{"formula": "PZT 50/50", "sg": "R3m", "case": "Li substituting for Zr (Li_Zr)", "xc": "r2SCAN with HSE06 band edges", "remark": "a further charge may be stable", "highest stable defect charge state [e]": 0.00, "lowest stable charge state [e]": -3}
{"formula": "Ga3AlP4", "sg": "P-43m", "case": "Re on Ga's site, an ordered alloy", "xc": "r2SCAN with HSE06 band edges", "remark": "a charge may not be stable", "highest stable defect charge state [e]": 2}
{"formula": "Mg3CdTe4 (magnesium cadmium telluride)", "sg": "P-43m", "case": "Pt substituting for Mg (Pt_Mg), atomically ordered alloy", "xc": "DD-RSH-CAM", "remark": "a charge may not be stable", "highest stable defect charge state [e]": 2}
{"formula": "cubic zinc sulfide", "case": "interstitial N atom (N_i)", "xc": "r2SCAN with HSE06 band edges", "remark": "a lower state may be missing", "highest stable defect charge state [e]": 1, "lowest stable charge state [e]": -1}
{"formula": "GaAl3P4", "sg": "P-43m", "case": "Pd on Ga's site, an ordered alloy", "xc": "DD-RSH-CAM", "highest stable defect charge state [e]": 1, "lowest stable charge state [e]": -2}
{"formula": "MgZn7Se8 (magnesium zinc selenide)", "sg": "F-43m", "case": "Au substituting for Mg (Au_Mg), atomically ordered alloy", "xc": "HSE06", "highest stable defect charge state [e]": 1, "lowest stable charge state [e]": -1}
{"formula": "cristobalite-like GeSe2", "sg": "I-42d", "case": "Co on Ge's site", "xc": "HSE06", "remark": "a further charge may be stable; this method missed its lab check", "highest stable defect charge state [e]": 0.00, "lowest stable charge state [e]": -2}
{"formula": "Ga7AlAs8 (gallium aluminum arsenide)", "sg": "F-43m", "case": "Ge substituting for Al (Ge_Al), atomically ordered alloy", "xc": "HSE06", "remark": "this method missed its lab check", "highest stable defect charge state [e]": 1, "lowest stable charge state [e]": 0.00}
{"formula": "zircon-type ZrSiO4", "case": "Fe substituting for Si (Fe_Si)", "xc": "r2SCAN with HSE06 band edges", "remark": "a further charge may be stable; this method missed its lab check", "highest stable defect charge state [e]": 2, "lowest stable charge state [e]": -2}
{"formula": "In3AlAs4 (indium aluminum arsenide)", "sg": "P-43m", "case": "interstitial Ar atom (Ar_i), atomically ordered alloy", "xc": "r2SCAN+rVV10 with HSE06 band edges", "remark": "the carriers may be the host's own; a charge may not be stable; a lower state may be missing", "highest stable defect charge state [e]": 2, "lowest stable charge state [e]": 0.00}
{"formula": "MgZnO2 (magnesium zinc oxide)", "sg": "Pmc2_1", "case": "interstitial H atom (H_i), atomically ordered alloy", "xc": "DD-RSH-CAM", "remark": "a lower state may be missing; this method missed its lab check", "highest stable defect charge state [e]": 1, "lowest stable charge state [e]": -1}
{"formula": "tetragonal PbTiO3", "sg": "P4mm", "case": "K on Pb's site", "xc": "r2SCAN with HSE06 band edges", "remark": "this method missed its lab check", "highest stable defect charge state [e]": 0.00, "lowest stable charge state [e]": -1}
{"formula": "InAl3As4 (indium aluminum arsenide)", "sg": "P-43m", "case": "interstitial Ti atom (Ti_i), atomically ordered alloy", "xc": "DD-RSH-CAM", "remark": "a lower state may be missing; this method missed its lab check", "highest stable defect charge state [e]": 2, "lowest stable charge state [e]": 0.00}
{"formula": "zinc-blende CdTe", "sg": "F-43m", "case": "Sc on Cd's site", "xc": "r2SCAN+rVV10 with HSE06 band edges", "remark": "a further charge may be stable; this method missed its lab check", "highest stable defect charge state [e]": 1, "lowest stable charge state [e]": 0.00}
{"formula": "rock-salt lead sulfide", "case": "interstitial Na atom (Na_i)", "xc": "r2SCAN+rVV10 with HSE06 band edges", "remark": "a lower state may be missing; this method missed its lab check", "highest stable defect charge state [e]": 1, "lowest stable charge state [e]": 0.00}
{"formula": "zinc orthostannate", "sg": "P4_122", "case": "F substituting for O (F_O), occupying Wyckoff position 8d, a site with 3 Zn and 1 Sn contacts averaging 2.04 Å", "xc": "DD-RSH-CAM", "remark": "this method missed its lab check", "highest stable defect charge state [e]": 1, "lowest stable charge state [e]": 0.00}
{"formula": "ScAl7N8", "sg": "Cm", "case": "Er on Sc's site, an ordered alloy", "xc": "HSE06", "highest stable defect charge state [e]": 1, "lowest stable charge state [e]": 0.00}
{"formula": "Ge4SeS3", "sg": "P-1", "case": "Sb substituting for Ge (Sb_Ge), ordered-alloy cell, site 2i, S coordination number 3, mean interatomic distance to these S atoms 2.44 Å", "xc": "DD-RSH-CAM", "remark": "this method missed its lab check", "highest stable defect charge state [e]": 1, "lowest stable charge state [e]": -1}
{"formula": "MgZn3Se4 (magnesium zinc selenide)", "sg": "P-43m", "case": "Re substituting for Zn (Re_Zn), atomically ordered alloy", "xc": "HSE06", "remark": "a charge may not be stable", "highest stable defect charge state [e]": 3}
{"formula": "Al4Sb3As", "sg": "P-43m", "case": "interstitial Mn atom (Mn_i), atomically ordered alloy", "xc": "HSE06", "remark": "a lower state may be missing; this method missed its lab check", "highest stable defect charge state [e]": 2, "lowest stable charge state [e]": 0.00}
{"formula": "zirconia", "sg": "P4_2/nmc", "case": "La substituting for Zr (La_Zr)", "xc": "DD-RSH-CAM", "remark": "this method missed its lab check", "highest stable defect charge state [e]": 1, "lowest stable charge state [e]": -1}
{"formula": "InAl3P4", "sg": "P-43m", "case": "Bi on P's site, an ordered alloy", "xc": "DD-RSH-CAM", "highest stable defect charge state [e]": 1, "lowest stable charge state [e]": 0.00}
{"formula": "Al8SbAs7", "sg": "F-43m", "case": "Se substituting for As (Se_As), ordered alloy, 24g site, CN = 4 (Al), mean bond 2.47 Å", "xc": "HSE06", "remark": "this method missed its lab check", "highest stable defect charge state [e]": 1, "lowest stable charge state [e]": 0.00}
{"formula": "MgZnSe2 (magnesium zinc selenide)", "sg": "P-4m2", "case": "interstitial Mn atom (Mn_i), atomically ordered alloy", "xc": "HSE06", "remark": "a lower state may be missing; a further charge may be stable; this method missed its lab check", "highest stable defect charge state [e]": 2, "lowest stable charge state [e]": 0.00}
{"formula": "rhombohedral perovskite lanthanum aluminate", "case": "Er substituting for Al (Er_Al)", "xc": "DD-RSH-CAM", "remark": "a charge may not be stable; a further charge may be stable", "highest stable defect charge state [e]": 1}
{"formula": "luzonite Ga3AlAs4", "sg": "P-43m", "case": "Sn on Ga's site, an ordered alloy", "xc": "r2SCAN with HSE06 band edges", "remark": "this method missed its lab check", "highest stable defect charge state [e]": 1, "lowest stable charge state [e]": 0.00}
{"formula": "Zn4SeS3", "sg": "P-43m", "case": "interstitial Si atom (Si_i), atomically ordered alloy", "xc": "DD-RSH-CAM", "remark": "a lower state may be missing; the guest may have taken a host atom's site; this method missed its lab check", "highest stable defect charge state [e]": 4, "lowest stable charge state [e]": -2}
{"formula": "GaAl7N8 (gallium aluminum nitride)", "sg": "Cm", "case": "Li substituting for Ga (Li_Ga), atomically ordered alloy", "xc": "DD-RSH-CAM", "remark": "a further charge may be stable", "highest stable defect charge state [e]": 3, "lowest stable charge state [e]": -2}
{"formula": "tungsten trioxide", "sg": "P2_1/c", "case": "Rh substituting for W (Rh_W)", "xc": "HSE06", "remark": "a further charge may be stable", "highest stable defect charge state [e]": 3, "lowest stable charge state [e]": -3}
{"formula": "an adatom of Al on free-standing monolayer arsenene (buckled honeycomb)", "xc": "HSE06", "most positive thermodynamically stable charge [e]": 1, "most negative stable charge state [e]": -1}
{"formula": "zinc-blende gallium antimonide", "sg": "F-43m", "case": "I substituting for Sb (I_Sb)", "xc": "HSE06", "remark": "a further charge may be stable", "highest stable defect charge state [e]": 2, "lowest stable charge state [e]": 0.00}
{"formula": "Al7BN8", "sg": "Cm", "case": "Ce substituting for B (Ce_B), atomically ordered alloy", "xc": "r2SCAN with HSE06 band edges", "remark": "not checked against measurements", "highest stable defect charge state [e]": 1}